| formula | space group | system | method | remark | result |
|---|---|---|---|---|---|
| Si | Fd-3m | Si-site Te at the (111) ISF, net charge 0, measured from its energy on the bulk site | PBEsol on rescaled r2SCAN geometries (VASP) | not checked against measurements | site energy (0.4 Å from the fault's middle, in hexagonal stacking) -0.144 eV; site energy (2.8 Å from the fault's middle, in hexagonal stacking) 0.039 eV |
| Ru | P63/mmc | Mo solute atom at the (0001) surface, unreconstructed vicinal (01-19) surface, close-packed A-type step (square microfacet), alternating A and B steps, average terrace width 10.5 Å, one Mo per 8.1 Å of step length, relative to Mo substituting for a surface-layer Ru atom at the terrace center | RPBE on rescaled PBEsol geometries | not checked against measurements | site energy (in place of a step-edge Ru atom) 0.09 eV; site energy (in place of a top-layer Ru atom at the step's foot) -0.17 eV; site energy (attached to the step as an adatom, with the extra Ru atom at the bulk's energy) 0.24 eV; site energy (as an adatom on the terrace, with the extra Ru atom at the bulk's energy) 1.31 eV |